DFT results

Compound & Case & Method & Remark & Ground-state IAO charge of O [e] \\
\hline
Al-doped HfO2/SiO2 on Si(001) & O atom (bonded to 2 Si at 1.63 to 1.65 Å with an angle of 147°; 1.6 Å from the defect's centre; 0.1 Å into the Si from the Si/SiO2 interface at the channel's upper face) at a Si dangling bond (backed by two Si and one O) (charge 0; spin moment 1 μB; 0.6 Å into the Si from the Si/SiO2 interface at the channel's upper face) in a stack & HSE06 & one small model of the interface & -0.89 \\
structural model 3 of SiO₂ on (001)-oriented Si & O atom (bonded to 2 Si at 1.61 to 1.64 Å with an angle of 131°; 3.3 Å from the defect's centre; 1.6 Å into the Si from the interface) at a Si dangling bond (backed by three Si, a model of the Pb1 centre) (charge +1; 1.4 Å into the Si from the interface) in a stack & HSE06 & one small model of the interface & -0.91 \\